ordered AgGaSe0.25S0.25Te1.5 in Pm, No. 6 by PET-MAD-S 1.6 (machine-learned potential) (remark: without LO-TO splitting) -> ω_max(Γ) 244 1/cm
BeCd2SSe2 in Imm2, No. 44 by DFT (PBEsol) (remark: without LO-TO splitting) -> ω_max(Γ) 486 1/cm
C10H6As4O4 in Fmmm, No. 69 by rVV10 (remark: without LO-TO splitting) -> ω_max(Γ) 3390 1/cm
rorisite (CaFCl) in P4/nmm by DFT (r2SCAN) (remark: without LO-TO splitting) -> ω_max(Γ) 349 1/cm
C8H4N2Se2 in P21/c, at 0.5 GPa by r2SCAN+D3(BJ) (remark: without LO-TO splitting) -> ω_max(Γ) 3218 1/cm
ordered Sn0.5Si3.5C in Imm2, No. 44 by PET-OMat-S (machine-learned potential) (remark: without LO-TO splitting) -> ω_max(Γ) 744 1/cm
BaCF in C2/m, No. 12 by PET-MAD-S 1.6 (machine-learned potential) (remark: without LO-TO splitting) -> ω_max(Γ) 1908 1/cm
Au5Hf in Cmmm, No. 65 by DFT (PBEsol) (remark: without LO-TO splitting) -> ω_max(Γ) 141 1/cm
HfLi4S4 in I-42m, No. 121 by WC (remark: without LO-TO splitting) -> ω_max(Γ) 446 1/cm
C18H10S4 in P-1, No. 2 by r2SCAN+D3(BJ) (remark: without LO-TO splitting) -> ω_max(Γ) 3209 1/cm
MnCo2Pb in Fm-3m by MACE-MPA-0 (machine-learned potential) (remark: without LO-TO splitting) -> ω_max(Γ) 191 1/cm
Ca3GaIn2Mg3 in P-62m, No. 189 by DFT (PBEsol) (remark: without LO-TO splitting) -> ω_max(Γ) 214 1/cm
MoN5Zr4 in R-3m, No. 166 by MACE-MPA-0 (machine-learned potential) (remark: without LO-TO splitting) -> ω_max(Γ) 458 1/cm
BGa4N4Sb in R3m, No. 160 by MACE-MPA-0 (machine-learned potential) (remark: without LO-TO splitting) -> ω_max(Γ) 709 1/cm
GeRe3 in Pm-3n, No. 223 by DFT (r2SCAN) (remark: without LO-TO splitting) -> ω_max(Γ) 212 1/cm
ordered HfSn0.5Si0.5O4 in Cmm2, No. 35 by MACE-MPA-0 (machine-learned potential) (remark: without LO-TO splitting) -> ω_max(Γ) 791 1/cm